Calculated properties

Task: estimate the r2SCAN result for Zr2Ga (space group I4/mcm, no. 140).
Answer: rms vibrational amplitude of zirconium along a single axis at T = 0 K 0.038 Å and rms vibrational amplitude of gallium along a single axis at T = 0 K 0.040 Å

Q: What does r²SCAN + SOC give for Li3TbBi2 (space group P-3m1, no. 164) (remark: The undoped crystal's own electrons and holes change the coefficient by 10 μV/K or more up to 10²⁰ per cm³ at 300 K, up to 10²⁰ at 600 K and up to 10²⁰ at 900 K, and the second set's often at heavier doping and lower temperature too. Those values, of which some even have their sign reversed, hang on the overlap, and on giving electrons and holes the same relaxation time. r2SCAN can close a real gap. In the DFT code and without spin-orbit coupling, HSE06 gives these bands a gap of 0.02 eV)?
A: The intrinsic carrier conc. (T = 300 K) is 1.6e+20 cm^-3, the intrinsic carrier conc. (T = 600 K) is 1.8e+20 cm^-3 and the intrinsic carrier conc. (T = 900 K) is 2.3e+20 cm^-3.

Task: estimate the HSE06 + SOC result for free holes in LaGaOS2 (space group Pbcm, no. 57).
Answer: Seebeck coefficient α for a doping density of 1e+18/cm³ at 600 K 681 μV/K, Seebeck coefficient α for a doping density of 1e+19/cm³ at 600 K 483 μV/K, Seebeck coefficient α for a doping density of 1e+20/cm³ at 600 K 284 μV/K and Seebeck coefficient α for a doping density of 1e+21/cm³ at 600 K 95 μV/K

Q: What does r²SCAN + SOC give for monoclinic silver(I) telluride (remark: The undoped crystal's own electrons and holes change the coefficient by 10 μV/K or more up to 10²⁰ per cm³ at 300 K, up to 10²⁰ at 600 K and up to 10²⁰ at 900 K, and the second set's often at heavier doping and lower temperature too. Those values hang on the overlap, and on giving electrons and holes the same relaxation time. r2SCAN can close a real gap. HSE06 gives these bands a gap of 0.03 eV)?
A: The Seebeck coefficient S of the undoped material in its most conductive direction at room temperature is -46 μV/K, the Seebeck coefficient S of the undoped material in its most conductive direction at 600 K is -41 μV/K, the Seebeck coefficient S of the undoped material in its most conductive direction at 900 K is -42 μV/K, the undoped Seebeck coefficient along the second-best conducting direction at room temperature is -26 μV/K, the undoped Seebeck coefficient along the second-best conducting direction at 600 K is -24 μV/K and the undoped Seebeck coefficient along the second-best conducting direction at 900 K is -24 μV/K.

Task: estimate the r²SCAN + SOC result for free holes in Cd2OS (space group Cmc2_1, no. 36) (remark: The undoped crystal's own electrons and holes change the coefficient by 10 μV/K or more up to 10¹⁸ per cm³ at 600 K and up to 10¹⁹ at 900 K, and the second set's often at heavier doping and lower temperature too. Those values, of which some even have their sign reversed, hang on the gap, and on giving electrons and holes the same relaxation time. r2SCAN usually makes a gap too narrow. HSE06 gives these bands a gap of 1.06 eV).
Answer: Seebeck coefficient α for a doping density of 1e+18/cm³ at room temperature 619 μV/K, Seebeck coefficient α for a doping density of 1e+19/cm³ at room temperature 422 μV/K, Seebeck coefficient α for a doping density of 1e+20/cm³ at room temperature 232 μV/K and Seebeck coefficient α for a doping density of 1e+21/cm³ at room temperature 74 μV/K

Task: estimate the r2SCAN result for TaMnFeGe (space group F-43m, no. 216) (remark: signs depend on the cell's orientation).
Answer: NLO coefficient d14 -16.0 pm/V

Task: estimate the r2SCAN result for calcium carbonate-IIIb (space group P-1, no. 2).
Answer: pressure shift rate of the highest-frequency vibrational mode 7.8 cm-1/GPa, Grüneisen constant of the highest-frequency vibration 0.29 and bulk modulus 58 GPa
As measured, CaCO3 (calcite, R-3c) has a bulk modulus of 73.2 GPa.

Q: What does r²SCAN + SOC give for electrons in KInTe2 (space group I4/mcm)?
A: The maximum PF/τ at room temperature with a Seebeck coefficient of at least 100 μV/K in magnitude is 2.3 ×10¹⁰ W/(m K² s) and the maximum PF/τ at 600 K with a Seebeck coefficient of at least 100 μV/K in magnitude is 29 ×10¹⁰ W/(m K² s).

Task: estimate the r2SCAN result for samarium oxide fluoride (SmOF) (space group Pnma, no. 62).
Answer: frequency of the strongest IR mode 446 cm⁻¹, intensity of the strongest infrared line 298 km/mol, total IR intensity 1628 km/mol and maximum polar-mode LO frequency ωLO 600 cm⁻¹

Q: What does r2SCAN give for RaAl4S7 (space group Pmn2_1, no. 31)?
A: The S rms displacement from equilibrium along a, ⟨u_a²⟩^(1/2), at 298 K is 0.103 Å, the rms displacement u_rms of S along [010] at T = 298 K is 0.109 Å and the 298 K rms displacement ⟨u_c²⟩^(1/2) of sulfur atoms is 0.108 Å.

Q: What does r²SCAN+rVV10 and r²SCAN give for C12H6N2O4Pb (space group Pmn2_1, no. 31)?
A: The frequency of the strongest IR mode is 1340 cm⁻¹, the intensity of the strongest infrared line is 2398 km/mol, the total IR intensity is 7219 km/mol and the maximum polar-mode LO frequency ωLO is 3231 cm⁻¹.

Q: What does r2SCAN give for CaPt3P (space group P4/nmm, no. 129)?
A: The plasma frequency is 3.7 eV, the rms Fermi velocity is 0.47 ×10⁶ m/s, the sum of the spin-up and spin-down DOS at the Fermi energy is 0.43 per eV per atom, the EPC constant λ is 1.15, the electron–phonon transport coupling constant λtr is 0.94 and the phonon energy at 50% of the integrated transport EPC strength λtr is 7.9 meV.

Q: What does r2SCAN give for Be4TeO7 (space group F-43m) (remark: signs depend on the cell's orientation)?
A: The e14 component of the piezoelectric stress tensor is 0.00 C/m².

Q: What does r²SCAN + SOC give for free holes in NiAs-type magnesium selenide (space group P6_3/mmc, no. 194)?
A: The Seebeck coefficient α for a doping density of 1e+18/cm³ at 600 K is 656 μV/K, the Seebeck coefficient α for a doping density of 1e+19/cm³ at 600 K is 459 μV/K, the Seebeck coefficient α for a doping density of 1e+20/cm³ at 600 K is 271 μV/K and the Seebeck coefficient α for a doping density of 1e+21/cm³ at 600 K is 112 μV/K.

Q: What does r²SCAN+U give for CeH2CP2O6 (space group C2/m, no. 12) (remark: without LO-TO splitting)?
A: The highest optical phonon frequency at Γ is 3080 cm⁻¹.

Task: estimate the r²SCAN + SOC result for free carriers (electrons) in distrontium stannate (Sr2SnO4) (space group Cmce, no. 64).
Answer: Seebeck coefficient α for a doping density of 1e+18/cm³ at 900 K -521 μV/K, Seebeck coefficient α for a doping density of 1e+19/cm³ at 900 K -325 μV/K and Seebeck coefficient α for a doping density of 1e+20/cm³ at 900 K -146 μV/K